First-principles data

Compound, Space group, Method, Result
V2SI2, Fddd, DFT (r2SCAN), formation energy -0.7 eV/atom
Th2N2Se, P-3m1, hybrid DFT (HSE06), theoretical band gap 2.3 eV
Ti2CoNi, P4/mmm, DFT (r2SCAN), volume 13 Å³/atom
Nb3Cr2Na5O10, P3m1, DFT (r2SCAN), volume 11 Å³/atom